First-principles data

We ran DFT-PBEsol on the (100) surface plane of Pu (plutonium) (#70) (9.6 Å thin film) and found that its surface formation energy is 2.56 J m⁻².
We ran DFT (r2SCAN) on a neutral Pd-site vacancy (11-fold site) in MnPd₅Si (#123) (cell size N_atoms = 28) and found that its DOS within ~0.4 eV of EF is 0.344 states/eV per atom, its spin polarization P close to the Fermi level is 8.76 %, its net spin magnetic moment per cell is 17.43 μ_B and its largest single-site spin moment (m_max) is 4.303 μ_B.
We ran DFT (r2SCAN) on Re substituting for Ta in Ta2VO6 (P42/mnm) (1 in 8) (remark: not the ground state; doubtful: the run may have ended in a false, metastable or unconverged electronic or spin state) and found that its energy of substitution is 5.08 eV.
When Sn₆GaGe₈C₃ (#8) (close dopant pair) is calculated with DFT (LDA) (remark: doubtful: it includes the strain energy of another functional's geometry), the defect–defect interaction energy (negative if attractive) is 0.121 eV.
We ran MS-B86bl on a neutral Co-site vacancy in ScCoPdAl (#216) (cell size N_atoms = 32) and found that its DOS within ~0.4 eV of EF is 0.382 states/eV per atom, its spin polarization P close to the Fermi level is 29.13 %, its net spin magnetic moment per cell is 6.043 μ_B and its largest single-site spin moment (m_max) is 1.324 μ_B.
When TiCo₈ (#12) is calculated with MACE-MPA-0 (machine-learned potential), the V/N is 11.4 A^3/atom.
When CsRbAg₆TeS₃ (#8) is calculated with hybrid DFT (HSE06), the V/N is 34.4 A^3/atom.
We ran hybrid DFT (HSE06) on the neutral O interstitial in Cs₄SrSn₃Se₉ (#146) (cell size N_atoms = 34) and found that its calculated largest spacing between adjacent energy levels near the Fermi level is 2.549 eV and its calculated electronic gap between occupied and empty levels is 2.549 eV.